thermal ALD of Ir on Ir(111) from Ir(C2H4)2Cp, then HI, then H2, doses: 10 Pa for 2 s then 100 Pa for 10 s then 100 Pa for 10 s, with 5 s purges | a mean-field microkinetic model on optB88-vdW//rev-vdW-DF2 (worse than guessing on published processes) (remark: this model missed its lab check; the model has no sink for the precursor's carbon, so any that stays limits growth; no growth of Ir, with solid C favoured; that may be false, as this functional puts deposition too far uphill) | net Ir gain per ALD cycle at a substrate temperature of 200 °C: 0.021 atoms/nm²